compound, system, functional, remark, core-level Zr 3d5/2 binding-energy shift (relative to the substrate's own line) [eV], initial-state part of the Zr 3d5/2 shift (relative to the substrate's own line) [eV], final-state (screening) part of the Zr 3d5/2 shift (relative to the substrate's own line) [eV]
"hydroxylated monoclinic ZrO2(-111), with 4.5 bridging OH per nm²", "surface Zr atom (bonded to 6 O, and to F of the adsorbate; 1.6 Å below the adsorbate-free surface's top heavy atom) beside intact adsorbed XeF2, coverage 0.75 per nm²", r2SCAN ΔSCF on r2SCAN+rVV10 geometries, "its lab check passed, but had no case like this; at best metastable, as a reacted form is lower; less sure for a transition metal in a compound", -0.15, -0.27, 0.12